DFT results

Within r2SCAN, NaSi<sub>2</sub>N<sub>3</sub> in #36 (for T = 600 K) is found to have a Λ<sub>median</sub> of heat-carrying phonons of 64 nm, a median group velocity of heat-carrying phonons of 5.4 km/s and a median relaxation time of heat-carrying phonons of 9.5 ps.
Within HSE06 with spin–orbit coupling, electron carriers in Mg<sub>4</sub>Te<sub>3</sub>S in #25 is found to have a thermopower at 600 K for a doping level of 1e+18 cm⁻³ of -412 μV K⁻¹, a thermopower at 600 K for a doping level of 1e+19 cm⁻³ of -221 μV K⁻¹ and a thermopower at 600 K for a doping level of 1e+20 cm⁻³ of -78 μV K⁻¹.